Task: estimate the rev-vdW-DF2 result for Ir(acac)(CO)2 adsorbed on Ir(111) precovered with 5.0 C2H5 per nm² (1.61 nm² cell, acac: acetylacetonate) (remark: a rough estimate, and no saddle).
Answer: E_pen through the adlayer (relative to the gas phase) 0.83 eV

Task: estimate the LAK on r2SCAN geometries result for an O atom (bonded to 3 Ga; 2.70 Å from the defect) at an O vacancy (charge +2; the missing O was bonded to 3 Ga; nearest metals Ga at 2.6 Å, Ga at 2.7 Å, Ga at 2.8 Å, Ga at 3.0 Å and Ga at 3.4 Å) in non-crystalline Ga-Zn oxide of metal composition Ga:Zn = 5:1 (remark: such values missed their lab check; a learned potential made the glass).
Answer: ¹⁷O QCC (C_Q) 4.38 MHz

Task: estimate the DFT (r2SCAN) result for a Ga atom (bonded to 4 O; 3.89 Å from the defect) at an O vacancy (charge +2; the missing O was bonded to 3 In; nearest metals In at 2.4 Å, In at 2.6 Å, In at 2.8 Å, In at 2.8 Å and Ga at 2.9 Å) in amorphous In-Ga oxide (In:Ga = 3:1) (remark: such values missed their lab check; a learned potential made the glass).
Answer: ⁷¹Ga quadrupolar coupling constant C_Q 14.1 MHz and asymmetry η_Q of the quadrupole coupling tensor 0.63

Task: estimate the PBEsol on HSE06 geometries result for a complex of a P-for-Si substitution and a P-for-Si substitution in zircon-type HfSiO4 (q = -1, S = 1/2, approximately C1 symmetry) (remark: this charge is never the stable one).
Answer: total spin population on the Hf atoms 0.09 electrons, total spin population on the O atoms 0.41 electrons, total spin population on the P atoms 0.47 electrons and total spin population on the Si atoms 0.02 electrons

Q: What does DD-r2SCAN give for a complex of a Sr-for-Zr substitution and a Nb-for-Zr substitution in monoclinic ZrO2 (minimum-energy configuration at every charge state) (remark: the supercell may bias an open shell's anisotropy; not checked against measurements)?
A: The slope of defect formation energy vs. (001) biaxial tensile strain, charge state -2, Fermi level at VBM is -280 meV/% and the dE_f/dε (uniaxial stress ∥ [100], tensile ε > 0, q = -2, E_F = E_VBM) is -143 meV/%.

Task: estimate the r2SCAN+rVV10 with HSE06 band edges + a polaron self-interaction correction result for a Na-for-Hf substitution in CdI2-type HfS2 (remark: a charge may not be stable; may be too deep).
Answer: (+1/-2) level relative to the valence band maximum 0.39 eV and (+1/-2) level's depth below the conduction band minimum 1.47 eV

Task: estimate the PBE0-D3(BJ)/SMD//B3LYP-D4 result for Si–N bond cleavage in the silicon nitride cluster model SiH(OH)2-NHSiH3 by two HF molecules in aqueous solution (1 M pre-complexed etchant, +3 explicit H2O, associative route) (remark: this method missed its lab check; ωB97M-V's Si-N barriers are far below those from measured etch rates).
Answer: activation free energy at 25 °C (largest rise from the reactants or any earlier minimum) 47.2 kJ mol⁻¹ and log10 of the reaction rate per bond in 1/s from the Eyring equation at 25 °C with the preassociated etchant complex at 1 M 4.5

Task: estimate the r2SCAN+rVV10 on r2SCAN geometries result for amorphous Na2Si2O5 with one added Rh atom (charge +1, Fermi level at the gap centre, ⟨lowest-energy site⟩ averaged over the simulation cells) (remark: not checked against measurements; a learned potential made the glass).
Answer: solution energy relative to bulk Rh 2.30 eV and solution energy relative to an isolated Rh atom -3.49 eV

Q: What does ωB97X-D3(BJ) give for the reactant complex of the gas-phase abstraction Ru(acac)2(CO)2 + CH3 → Ru(CH3C(O)CHC(CH2)O)(acac)(CO)2 + CH4 (doublet; acac: acetylacetonate)?
A: The S − S(separated reactants) at 298 K and 1 bar is -94.8 J/(mol K), the Hirshfeld fragment charge (first reactant) is 0.01 e and the α minus β electron population on the first reactant's atoms is 0.04.

Task: estimate the hybrid DFT (HSE06) result for interstitial H near the interface of SiO2 on Si0.5Ge0.5(001) strained to Si (4.0 Å deep in Si0.5Ge0.5 from interface 2, bonded to 2 Si in the +1 charge state and to 1 Si in the -1 state) (remark: one site in one model; a metastable level; its depth differs with its charge; this method missed its lab check).
Answer: +1/0 trap level above the Si0.5Ge0.5 valence band edge 0.59 eV, depth of the (+1/0) level below the Si0.5Ge0.5 conduction band minimum 0.15 eV, trap energy E_T − E_V for the +1/0 transition, with respect to the a-SiO2 valence band 5.28 eV and thermodynamic transition level (+1/0), energy below the conduction band minimum of amorphous SiO2 2.20 eV

Q: What does DFT (PBEsol) give for Ni at the Σ17 (530)[001] symmetric tilt boundary in bcc Mo (1 solute atom per 0.87 nm²) (remark: the same calculation in r2SCAN missed its lab check)?
A: The ΔE_seg for the most stable segregation site, bulk Mo substitutional reference (negative = attractive) is -1.16 eV.

Task: estimate the LC-ωPBE-D3(BJ)/SMD//B3LYP-D4 result for the Ti-O bond-breaking reaction in wet etching of Ti silicate by aqueous HF (cluster model Ti(OSiH3)2(OH)-OSiH3) (microsolvated by 3 extra waters, 1 mol/L etchant, metal binds the entering ligand first) (remark: this method missed its lab check; the metal has fewer neighbors than in many solids, so may react far more easily than its film; the metal may hold too few waters; ωB97M-V's barriers on metals are below measured ones; forms with a further bridge, which can be much lower, were left out).
Answer: activation free energy at 25 °C (largest rise from the reactants or any earlier minimum) 49.6 kJ mol⁻¹ and log10 of the pseudo-first-order Eyring rate constant per bond in s⁻¹ at 25 °C and 1 mol/L etchant 4.1

Q: What does HSE06-D3(BJ)//r2SCAN+rVV10 give for the reaction GaBr2* + F* → Ga vacancy + GaFBr2(g) at a top Ga atom (originally bonded to 5 F) on GaF3(01-12) at its fivefold site (2.01 nm² cell) (remark: not checked against measurements; a state may be metastable)?
A: The desorption energy of the volatile etch product is 3.20 eV.

Q: What does r2SCAN ΔSCF on HSE06 geometries give for a Ga atom (bonded to 2 O at 1.95 Å and 1 Sb at 2.61 Å; 0.4 Å into the GaSb from the interface) in a stack of Al2O3/Ga-terminated GaSb(001) (remark: atoms' shifts narrowly missed their lab check; one small model of the interface)?
A: The ΔE_B(Ga 2p) referenced to the average line position inside the GaSb is 0.76 eV.

Task: estimate the r2SCAN+rVV10 result for HfO2 in the tetragonal P42/nmc structure with Y replacing 12.5% of the cations, charge-balanced by vacancies on 3.12% of the O sites (Hf28Y4O62 SQS supercell, one configuration, matched to the polar phase's (111) plane at -2% biaxial strain, own lowest-energy orientation) (remark: this method missed its lab check; the tetragonal cell is distorted, and is tetragonal only on average).
Answer: ΔE vs. polar Pca21 film -20.2 meV per formula unit

Task: estimate the DFT (r2SCAN) result for an O atom (bonded to 3 In and 1 Ga at 2.03 to 2.65 Å) in non-crystalline In-Ga oxide of metal composition In:Ga = 2:1 (melt-quench model no. 3, without defects) (remark: such values missed their lab check; a learned potential made the glass).
Answer: ¹⁷O QCC (C_Q) 4.20 MHz and asymmetry η_Q of the quadrupole coupling tensor 0.25

Q: What does PBEsol at r2SCAN's lattice give for Ga on Hf's site next to Si on Hf's site in HfZrO4 in Pc (polar orthorhombic phase, Hf and Zr in alternate (001) planes, charge -1, C1 symmetry, local vibrational mode: the 3rd highest of 3) (remark: its lab check passed, but had no case like this)?
A: The harm. freq. is 809 1/cm.

Task: estimate the HSE06-D3(BJ)//r2SCAN+rVV10 result for the etch reaction LaF3(s) + 2 NH3(g) → LaF(NH2)2(g) + 2 HF(g) of bulk LaF3 crystal in P-3c1 (remark: only r2SCAN+rVV10 has a lab check's verdict).
Answer: overall energy of reaction per atom etched 7.40 eV

Q: What does hybrid DFT (HSE06) give for Cu on Zn's site next to a vacancy of Zn in wurtzite ZnO in P63mc (net spin 2 μB at charge -1 and 1 μB at charge -2, in a metastable form at charge -1) (remark: the carrier changes its orbital on the way; such barriers missed their lab check, and real ones can be far lower)?
A: The classical electron capture barrier at charge -1 from the configuration coordinate diagram is 0.17 eV, the Marcus barrier for electron capture in charge state -1 is 0.24 eV and the Marcus-theory energy barrier to hole capture, initial charge -2 is 0.10 eV.

Q: What does DFT (r2SCAN) give for a complex of the H interstitial and a Se-for-S substitution in 2H-MoS2 (polytype 2H, measured unit-cell dimensions, charge q = +1)?
A: The QTAIM charge of a single S atom 0.9 Å away from the defect centre is -0.51 e, the mean QTAIM charge q(Mo) of 3 atoms 2.0 Å from the centre of the defect is 1.19 e, the mean QTAIM charge q(S) of 2 atoms 3.3 Å from the centre of the defect is -0.62 e, the mean QTAIM charge q(S) of 2 atoms 3.4 Å from the centre of the defect is -0.62 e, the mean QTAIM charge q(S) of 6 atoms 3.8 Å from the centre of the defect is -0.61 e and the mean QTAIM charge q(S) of 3 atoms 4.5 Å from the centre of the defect is -0.66 e.

Q: What does r2SCAN+rVV10 give for the reaction SiH4(g) → SiH3* + H* (dissociative adsorption; SiH3 goes to the P atom and H to the In atom) at two top atoms that face each other across a trough (bare In and bare P) on bare (110) face of InP (simulation cell of area 1.47 nm²) (remark: charges from the smooth valence density)?
A: The Bader charge summed over the atoms from the gas phase, transition state is 0.11 e and the Q_Bader (gas-derived atoms, adsorbed products) is 0.22 e.

Q: What does DD-PBE0 on HSE06 geometries give for interstitial Fe in zinc-blende GaAs in F-43m (charge +1, spin 3/2, about C3v symmetry, nucleus: As with 4 Ga at 2.39 to 2.46 Å, 5.01 Å from the atom with the most spin)?
A: The quadrupole coupling constant e²qQ/h of ⁷⁵As is 36.9 MHz and the Voronoi spin population of the atom is 0.008 electrons.

Task: estimate the harmonic transition-state theory on RPBE//rev-vdW-DF2 result for the reaction Ni(tmeda)Cl* → Ni(tmeda)* + Cl* on Al-terminated Ni2Al3(10-11) (tmeda: tetramethylethylenediamine).
Answer: lg(k_fwd/s⁻¹) at 200 °C 11.0, lg(k_fwd/s⁻¹) at 300 °C 11.3, lg(k_fwd/s⁻¹) at 400 °C 11.5 and log10 of the backward rate constant in site⁻¹ s⁻¹ at 300 °C and unit coverages 10.1

Task: estimate the DFT (r2SCAN) result for a Ga atom (bonded to 4 O; 3.95 Å from the defect) at an O vacancy holding one H (charge +1; as H on metal; the missing O was bonded to 1 Ga and 2 Zn; nearest metals Ga at 1.7 Å, Zn at 2.0 Å, Zn at 2.2 Å, Zn at 2.9 Å and Zn at 3.8 Å) in non-crystalline Ga-Zn oxide of metal composition Ga:Zn = 1:1 (remark: not checked against measurements; a learned potential made the glass; without the cell's charged background, about 0.2 eV higher per unit of positive charge; with the core hole its sign may differ).
Answer: initial-state Ga 1s core-level shift (CLS) from the mean Ga binding energy in the defect-free film -0.25 eV and Ga 1s binding energy shift in the initial-state approximation, relative to the same atom without the defect 0.06 eV